ωB97M-V/C-PCM//B3LYP-D4 gives the aqueous cleavage of the Si-O bond of Si(CH3)3-OSi(OH)3 (a cluster model of a silylated oxide or low-k film) by OH⁻ with N(CH3)4⁺ (associative route in 1 M pre-associated etchant with 3 extra explicit solvent waters) (remark: this method missed its lab check; the change with temperature is unreliable) a log10 of the Eyring rate per bond in s⁻¹ (80 °C, 1 mol/L of preassociated etchant) of -0.1.
PBE0-D3(BJ)/SMD//B3LYP-D4 predicts that the wet-chemical oxidation of the Ge-Si bond in native-oxide-capped SiGe (Ge(OSiH3)(SiH3)2-SiH3 cluster) by aqueous PAA (peracetic acid) (3 additional explicit water molecules, 1 M etchant, stepwise oxidation) (remark: this method missed its lab check; the change with temperature is unreliable; ωB97M-V's barriers for Ge and SiGe are far above those from measured etch rates) has a log10 of the Eyring rate per bond in s⁻¹ (80 °C, 1 mol/L of etchant) of -0.5.
r²SCAN-D4/SMD//B3LYP-D4 predicts that the aqueous cleavage of the Ge-S bond of GeH2(OH)-SGeH3 (a cluster model of GeS2) by OH⁻ (3 further explicit waters, etchant at 1 mol/L, associative path) (remark: this method missed its lab check; the change with temperature is unreliable) has a log10 of the Eyring rate per bond in s⁻¹ (80 °C, 1 mol/L of etchant) of 4.9.
r²SCAN-D4/SMD//B3LYP-D4 gives the aqueous oxidation of the Si-Si bond of Si(AsH2)(SiH3)(OH)-SiH3 (a cluster model of silicon with arsenic) by peracetic acid (3 additional explicit water molecules, 1 M etchant, stepwise oxidation) (remark: this method missed its lab check; the change with temperature is unreliable) a log10 of the Eyring rate per bond in s⁻¹ (80 °C, 1 mol/L of etchant) of 1.5.
ωB97M-V/C-PCM//B3LYP-D4 gives the aqueous cleavage of the Si-N bond of Si(NH2)2-NH in the ring Si(NH2)2NH(SiH2NH)2 (a cluster model of silicon nitride) by acid hydrolysis with H3O⁺ (3 further explicit waters, etchant at 1 mol/L, associative path) (remark: this method missed its lab check; the change with temperature is unreliable; probably overstates the barrier, as another protonated group would leave first; another path, with a much lower barrier, may be taken instead; ωB97M-V's Si-N barriers are far below those from measured etch rates) a log10 of the Eyring rate per bond in s⁻¹ (80 °C, 1 mol/L of etchant) of 2.6 and a log10 of the Eyring rate per bond in s⁻¹ (160 °C, 1 mol/L of etchant) of 4.3.
LC-ωPBE-D3(BJ)/SMD//B3LYP-D4 predicts that the Ge(GeH3)(SiH3)(OH)-GeH3 + H2O2 reaction in water (Ge-Ge bond oxidation, SiGe cluster model) (3 additional explicit water molecules, 1 M etchant, stepwise oxidation) (remark: this method missed its lab check; the change with temperature is unreliable; ωB97M-V's barriers for Ge and SiGe are far above those from measured etch rates) has a log10 of the Eyring rate per bond in s⁻¹ (80 °C, 1 mol/L of etchant) of -14.3.
ωB97M-V/C-PCM//B3LYP-D4 predicts that the aqueous cleavage of the Ga-O bond of [Ga(OH)3-OSi(OH)3]⁻ (a cluster model of a silicate of Ga) by F⁻ (explicit solvation by 3 further H2O, 1 mol dm⁻³ etchant, mechanism in which the metal first coordinates the new ligand) (remark: this method missed its lab check; the change with temperature is unreliable; continuum solvation is poor at so high a charge; the metal has fewer neighbors than in many solids, so may react far more easily than its film; the metal may hold too few waters; ωB97M-V's barriers on metals are below measured ones; forms with a further bridge, which can be much lower, were left out) has a log10 of the Eyring rate per bond in s⁻¹ (80 °C, 1 mol/L of etchant) of 3.7.
r²SCAN-D4/SMD//B3LYP-D4 gives the aqueous cleavage of the B-N bond of B(OH)2-NHB(NH2)2 (a cluster model of boron nitride) by HF (with 3 extra explicit water molecules and 1 M etchant, via an associative route) (remark: this method missed its lab check; the change with temperature is unreliable) a log10 of the Eyring rate per bond in s⁻¹ (80 °C, 1 mol/L of etchant) of 3.3.
DLPNO-CCSD(T)/CBS//B3LYP-D4 plus ωB97M-V/SMD solvation gives the aqueous cleavage of the Si-N bond of Si(NH2)2F-NHSiH3 (a cluster model of silicon nitride) by NH3 (3 further explicit waters, etchant at 1 mol/L, associative path) (remark: this method missed its lab check; the change with temperature is unreliable; probably overstates the barrier, as another protonated group would leave first; ωB97M-V's Si-N barriers are far below those from measured etch rates) a log10 of the Eyring rate per bond in s⁻¹ (80 °C, 1 mol/L of etchant) of -1.4.
r²SCAN-D4/SMD//B3LYP-D4 gives the rupture of the Si–N linkage of Si(NHSiH3)2(NH2)–NH2 (a molecular model of silicon nitride) on reaction with the F⁻ ion in water (with 3 extra explicit water molecules and 1 M etchant, via an associative route) (remark: this method missed its lab check; the change with temperature is unreliable; ωB97M-V's Si-N barriers are far below those from measured etch rates) a log10 of the Eyring rate per bond in s⁻¹ (80 °C, 1 mol/L of etchant) of 3.6.
ωB97M-V/C-PCM//B3LYP-D4 gives the aqueous oxidation of the Si-Si bond of SiH(OH)-SiH2 in the ring SiH(OH)(SiH2)4 (a cluster model of amorphous silicon) by HO2⁻ (3 additional explicit water molecules, 1 M etchant, stepwise oxidation) (remark: this method missed its lab check; the change with temperature is unreliable) a log10 of the Eyring rate per bond in s⁻¹ (80 °C, 1 mol/L of etchant) of 8.9.
ωB97M-V/C-PCM//B3LYP-D4 gives the aqueous oxidation of the Ge-H bond of GeH2(SiH3)-H (a cluster model of SiGe) by peracetic acid (3 further explicit waters, etchant at 1 mol/L, one-step oxidation) (remark: this method missed its lab check; the change with temperature is unreliable; B3LYP-D4 and ωB97M-V disagree, so the saddle may be misplaced; probably too high, as this functional overestimates saddles with a long O-O bond; ωB97M-V's barriers for Ge and SiGe are far above those from measured etch rates) a log10 of the Eyring rate per bond in s⁻¹ (80 °C, 1 mol/L of etchant) of -9.2.
ωB97M-V/C-PCM//B3LYP-D4 predicts that W-O bond breaking by F⁻(aq) in WO3 modeled as a WO2(OH)-OWO2OH cluster (explicit solvation by 3 further H2O, 1 mol dm⁻³ etchant, mechanism in which the metal first coordinates the new ligand) (remark: this method missed its lab check; the change with temperature is unreliable; the metal has fewer neighbors than in many solids, so may react far more easily than its film; the metal may hold too few waters; ωB97M-V's barriers on metals are below measured ones; forms with a further bridge, which can be much lower, were left out) has a log10 of the Eyring rate per bond in s⁻¹ (80 °C, 1 mol/L of etchant) of 5.5.
PBE0-D3(BJ)/SMD//B3LYP-D4 gives the aqueous wet-etch step in which two HF together break the Zr-O bond of the ZrO2 model Zr(OH)3-OZr(OH)3 (pathway with the new ligand coordinating to the metal first, 3 additional explicit waters, preformed etchant complex at 1 mol/L) (remark: this method missed its lab check; the change with temperature is unreliable; the metal has fewer neighbors than in many solids, so may react far more easily than its film; the metal may hold too few waters; ωB97M-V's barriers on metals are below measured ones; forms with a further bridge, which can be much lower, were left out) a log10 of the Eyring rate per bond in s⁻¹ (80 °C, 1 mol/L of preassociated etchant) of 5.5.
DLPNO-CCSD(T)/CBS//B3LYP-D4 plus ωB97M-V/SMD solvation predicts that aqueous Si-O scission with HCl as the etching species (Si(OH)2F-OSiH3 cluster for SiO2) (3 additional explicit water molecules, 1 M preassociated etchant, direct pathway without adduct formation) (remark: this method missed its lab check; the change with temperature is unreliable) has a log10 of the Eyring rate per bond in s⁻¹ (80 °C, 1 mol/L of preassociated etchant) of -1.2.
ωB97M-V/C-PCM//B3LYP-D4 predicts that the aqueous cleavage of the Ga-O bond of Ga(OH)2(H2O)-OGa(OH)2(H2O) (a cluster model of Ga2O3) by F⁻ (3 further explicit waters, etchant at 1 mol/L, a path on which the metal first binds the new group) (remark: this method missed its lab check; the change with temperature is unreliable; the metal has fewer neighbors than in many solids, so may react far more easily than its film; the metal may hold too few waters; ωB97M-V's barriers on metals are below measured ones; forms with a further bridge, which can be much lower, were left out) has a log10 of the Eyring rate per bond in s⁻¹ (80 °C, 1 mol/L of etchant) of 9.1.
LC-ωPBE-D3(BJ)/SMD//B3LYP-D4 gives Si–C bond cleavage by HF in the low-k organosilicate cluster model SiF3-CH3 in aqueous solution (no further explicit waters, etchant at 1 mol/L, direct path with no adduct) (remark: this method missed its lab check; the change with temperature is unreliable) a log10 of the Eyring rate per bond in s⁻¹ (80 °C, 1 mol/L of etchant) of -12.6.
r²SCAN-D4/SMD//B3LYP-D4 predicts that the aqueous cleavage of the Si-N bond of Si(NH2)2F-NH2 (a cluster model of silicon nitride) by F⁻ (3 further explicit waters, etchant at 1 mol/L, associative path) (remark: this method missed its lab check; the change with temperature is unreliable; ωB97M-V's Si-N barriers are far below those from measured etch rates) has a log10 of the Eyring rate per bond in s⁻¹ (80 °C, 1 mol/L of etchant) of 0.4.
ωB97M-V/C-PCM//B3LYP-D4 predicts that the aqueous cleavage of the Si-N bond of SiH(NH2)2-NHSiH3 (a cluster model of hydrogen-rich nitride or polysilazane) by water (3 further explicit waters, in pure water, associative path) (remark: this method missed its lab check; the change with temperature is unreliable; ωB97M-V's Si-N barriers are far below those from measured etch rates) has a log10 of the Eyring rate per bond in s⁻¹ (80 °C, in pure water) of 0.0 and a log10 of the Eyring rate per bond in s⁻¹ (160 °C, in pure water) of 0.9.
PBE0-D3(BJ)/SMD//B3LYP-D4 gives the aqueous oxidation of the Si-H bond of Si(GeH3)2(SiH3)-H (a cluster model of SiGe) by peracetic acid (3 further explicit waters, etchant at 1 mol/L, one-step oxidation) (remark: this method missed its lab check; the change with temperature is unreliable; B3LYP-D4 and ωB97M-V disagree, so the saddle may be misplaced) a log10 of the Eyring rate per bond in s⁻¹ (80 °C, 1 mol/L of etchant) of -4.6.
r²SCAN-D4/SMD//B3LYP-D4 gives Si–O bond cleavage by NH3 in the low-k organosilicate cluster model Si(OSiH3)2(CH3)-OSiH3 in aqueous solution (with 3 extra explicit water molecules and 1 M etchant, via an associative route) (remark: this method missed its lab check; the change with temperature is unreliable) a log10 of the Eyring rate per bond in s⁻¹ (80 °C, 1 mol/L of etchant) of -8.1.
ωB97M-V/C-PCM//B3LYP-D4 gives the rupture of the Si–N linkage of Si(NHSiH3)F2–NHSiH3 (a molecular model of silicon nitride) on reaction with the F⁻ ion in water (with 3 extra explicit water molecules and 1 M etchant, via an associative route) (remark: this method missed its lab check; the change with temperature is unreliable; ωB97M-V's Si-N barriers are far below those from measured etch rates) a log10 of the Eyring rate per bond in s⁻¹ (80 °C, 1 mol/L of etchant) of 3.8.
PBE0-D3(BJ)/SMD//B3LYP-D4 predicts that hydrolytic Si–Cl bond cleavage by aqueous acid (H3O⁺) in the Si(SiH3)3–Cl cluster model of halogen-etched Si (with 3 extra explicit water molecules and 1 M etchant, via an associative route) (remark: this method missed its lab check; the change with temperature is unreliable; probably too high, as the hydronium must stay beside the bond) has a log10 of the Eyring rate per bond in s⁻¹ (80 °C, 1 mol/L of etchant) of -0.7 and a log10 of the Eyring rate per bond in s⁻¹ (160 °C, 1 mol/L of etchant) of -0.2.
PBE0-D3(BJ)/SMD//B3LYP-D4 gives the breaking of the Al–O bond in the [Al(OH)3-OSi(OH)3]⁻ cluster model of aluminum silicate by aqueous OH⁻ (hydrolysis reaction, 3 additional explicit waters, etchant concentration 1 mol/L) (remark: this method missed its lab check; the change with temperature is unreliable; continuum solvation is poor at so high a charge; the metal has fewer neighbors than in many solids, so may react far more easily than its film; the metal may hold too few waters; ωB97M-V's barriers on metals are below measured ones; forms with a further bridge, which can be much lower, were left out) a log10 of the Eyring rate per bond in s⁻¹ (80 °C, 1 mol/L of etchant) of 4.7.